{"formula": "TaSc₄C₄", "sg": "C2/m, no. 12", "xc": "r²SCAN", "formation energy per atom [eV atom⁻¹]": -0.70}
{"formula": "Zr7NbNi4Pd4Sn8", "sg": "Imm2", "xc": "r²SCAN", "cell volume per atom [A^3/atom]": 20.1}
{"formula": "ThKAsSe", "sg": "R3m, no. 160", "xc": "HSE", "calculated band gap [eV]": 2.31}
{"formula": "AlZn₂AgTe₄", "sg": "I4̄2m, no. 121", "xc": "r²SCAN", "bulk modulus [GPa]": 49}
{"formula": "AlTa₂Si₂", "sg": "P4/mbm, no. 127", "xc": "r²SCAN", "shear modulus G [GPa]": 86.2, "elastic modulus [GPa]": 226}
{"formula": "(001)-oriented AlRu₂GeSi surface", "sg": "P4/mmm, no. 123", "case": "sites: 2", "xc": "RPA, on RPBE's structures", "adsorption energy of CO in the random phase approximation [eV]": -0.27}
{"formula": "InAu₂Y₂", "sg": "P4/mbm, no. 127", "xc": "r²SCAN", "volumetric mass density [g/cm³]": 9.74, "decomposition energy (negative if stable) [meV atom⁻¹]": -9, "cohesive energy [eV atom⁻¹]": 4.41, "density of states at the Fermi level [per eV per atom]": 0.63}
{"formula": "Au₂Rh₃Zr", "sg": "P3̄m1, no. 164", "xc": "r²SCAN", "cell volume per atom [A^3/atom]": 16.0}
{"formula": "BeTe", "sg": "F-43m", "xc": "r²SCAN+rVV10", "formation energy per atom [eV atom⁻¹]": -0.46}
{"formula": "(101̄0)-oriented Zr₉O₂N₄ surface", "sg": "P3̄c1, no. 165", "xc": "r²SCAN", "surface energy [J m-2]": 2.05}
{"formula": "Ca₂Sr₂GeTe₂", "sg": "Fdd2, no. 43", "xc": "r²SCAN+rVV10", "cell volume per atom [A^3/atom]": 31.5}
{"formula": "Ca₃Si₄B₁₂", "sg": "Cmmm, no. 65", "xc": "r²SCAN", "bulk modulus [GPa]": 116}
{"formula": "Mg₂Bi₃Br₄", "sg": "P3, no. 143", "xc": "HSE", "calculated direct band gap [eV]": 0.42}
{"formula": "Ni5Pt3", "sg": "P3m1", "xc": "r²SCAN", "remark": "the magnetic order is undecided", "maximum atomic magnetic moment μ_max [Bohr magnetons]": 0.98, "μ_0M_s [T]": 0.57, "modulus of the electron spin polarization P(EF) [%]": 59, "energy gain of the FM state over the most stable alternative spin configuration [meV per magnetic atom]": -1}
{"formula": "TbCoSi3", "sg": "I4mm", "case": "(110) surface, no spin", "xc": "r²SCAN", "work function Φ [eV]": 4.23}
{"formula": "Al₄La₂O₉", "sg": "Pbam, no. 55", "xc": "r²SCAN+U, at the ground state's structure", "predicted Ce³⁺ 5d level position below the host CBM [eV]": 0.72}
{"formula": "ordered Cs₀.₅Rb₀.₅Hf₂Zr₂N₅", "sg": "Pmma, no. 51", "xc": "r²SCAN+rVV10", "magnetic moment [μ_B/atom]": 0.00}
{"formula": "Lu₂Sr₃Si₃O₁₂", "sg": "Ia3̄d, no. 230", "xc": "r²SCAN", "cell volume per atom [A^3/atom]": 13.0}
{"formula": "CaSr₂F₆", "sg": "Immm, no. 71", "xc": "r²SCAN+U, scaled to measurement", "Eem(Mn²⁺) from r²SCAN+U [eV]": 2.37}
{"formula": "ZrIrHg", "sg": "Cmcm", "case": "(001) surface", "xc": "DFT-LDA", "surface energy [J m-2]": 1.26}
{"formula": "Ba2Mg2RuO2", "sg": "I4/mmm", "xc": "r²SCAN+rVV10", "shear modulus G [GPa]": 30, "elastic modulus [GPa]": 79}
{"formula": "RbTmZrSe4", "sg": "P-1", "case": "elements: metals", "xc": "r²SCAN+rVV10", "formation energy E_f of the most favorable swap defect between two different elements [eV]": 0.09}
{"formula": "(100)-oriented CuP₂O₆ surface", "sg": "P2/c, no. 13", "xc": "r²SCAN+U+rVV10", "ionization potential (IP) [eV]": 8.10}
{"formula": "Ir₂VTi₃O", "sg": "Fd3̄m, no. 227", "xc": "r²SCAN", "cell volume per atom [A^3/atom]": 13.6}
{"formula": "Zr₂GaSbTe₂", "sg": "P4̄m2, no. 115", "xc": "r²SCAN", "cell volume per atom [A^3/atom]": 23.2}
{"formula": "(102)-oriented chalcopyrite GaAgTe₂ surface", "xc": "r²SCAN+rVV10", "surface energy [J m-2]": 0.43}
{"formula": "Cd₂Ca₄As₂Se₃", "sg": "P3̄m1, no. 164", "xc": "G₀W₀@r²SCAN (with r²SCAN's spin-orbit coupling added)", "calculated min. direct gap (G0W0, incl. SOC) [eV]": 2.21, "lowest direct bandgap relative to the fundamental bandgap (one-shot GW with spin-orbit interaction) [eV]": 0.00}
{"formula": "Cu₃Li", "sg": "I4/mmm, no. 139", "xc": "r²SCAN", "magnetic moment [μ_B/atom]": 0.00}
{"formula": "Ca₁₅Ge₈SiO₃₂", "sg": "P1, no. 1", "xc": "r²SCAN", "formation energy per atom [eV atom⁻¹]": -2.77}
{"formula": "Y₂Te₃O₁₂", "sg": "Pbcn, no. 60", "xc": "r²SCAN", "self-trapping energy EST of a hole [eV]": 1.07, "hole polaron level above the VBM [eV]": 2.68, "STH level depth on oxygen [eV]": 2.68}
{"formula": "(101̄2)-oriented In₂BP₃O₁₂ surface", "sg": "P6₃/m, no. 176", "xc": "r²SCAN", "surface energy [J m-2]": 0.95}
{"formula": "CdZnGa3As3Se2", "sg": "C2", "xc": "r²SCAN+rVV10", "formation energy per atom [eV atom⁻¹]": -0.55}